Within r2SCAN+rVV10, monoclinic C10H8Br4CdN2 (P21/c) is found to have a formation energy of -0.12 eV per atom. Within r2SCAN meta-GGA, the (11-21) surface plane of hexagonal ZrRhSn (P-62m) (outermost layer Rh, subsurface Sn) is found to have a work function of 4.50 eV. Within r2SCAN meta-GGA, the (0001) surface plane of rhombohedral BaCu2Ga (R-3m) (outermost layer a half-occupied layer of Ba, subsurface Cu) is found to have an outer atoms move out from slab middle (Ba) of -0.37 Å. Within HSE06 hybrid DFT, a defect pair of an oxygen substitutional and a beryllium substitutional in diamond (C) is found to have a binding energy (positive if they attract) (Fermi level at the valence band's top) of 4.34 eV, a binding energy (positive if they attract) (Fermi level at mid-gap) of 4.83 eV, a binding energy (positive if they attract) (Fermi level at the conduction band's bottom) of 1.61 eV and a binding energy (positive if they attract) (between neutral defects) of 6.43 eV. Within DD-RSH-CAM, Nb on Ti's site in SrTiO3 (P4mm) (remark: By its imaginary polar vibration the perfect crystal would distort at 0 K, and these numbers are for the undistorted form) is found to have a transition level above valence band (+1/0) of 4.32 eV and a transition level below conduction band (+1/0) of 0.00 eV. Th on Cu's site in TlCuThSe3 (Cmcm) (in the growth that favours it most) was studied in r2SCAN+rVV10 with HSE06 band edges, where its formation energy with Fermi level in mid gap equals 3.97 eV. A hydrogen-site vacancy in triclinic C20H10F2N2O2 (P-1) (Wyckoff 2i, x = 0.11, y = 0.28, z = 0.38, at equilibrium with the decomposition phases) was studied in r2SCAN+rVV10 with HSE06 band edges (remark: further charges may be stable), where its formation energy with Fermi level at valence band top (charge 0) equals 2.19 eV and its formation energy with Fermi level at valence band top (charge -1) equals 5.09 eV. Within HSE06 hybrid DFT, the (10-2) surface plane of chondrodite (Mg5Si2O8F2) (outermost layer Mg, subsurface F and O, from the bulk band edges) is found to have an ionization potential of 6.70 eV.